At the r2SCAN meta-GGA level, Ta3ReS6 in P63/mcm shows an E_f of -1.05 eV atom⁻¹.
According to r2SCAN meta-GGA, NaLi₂NbO₄ in I4̄2m has an E_f of -2.52 eV atom⁻¹.
At the DFT (PBEsol) level, aluminium orthovanadate in P1̄ shows an E_f of -2.67 eV atom⁻¹.
At the r2SCAN+U level, Hg₂FeWO₆ in P1 shows an E_f of -1.40 eV atom⁻¹.
At the DFT (PBE) level, Cs₂MoF₆ in P3̄m1 shows an E_f of -2.71 eV atom⁻¹.
At the r2SCAN+rVV10 level, Na2CuBe3P3 in P63/mmc shows an E_f of -0.39 eV atom⁻¹.
At the r2SCAN meta-GGA level, SrVO₃Cl in Pnma shows an E_f of -2.84 eV atom⁻¹.
At the HSE06 hybrid DFT level, dicalcium cuprate in Immm shows an E_f of -2.23 eV atom⁻¹.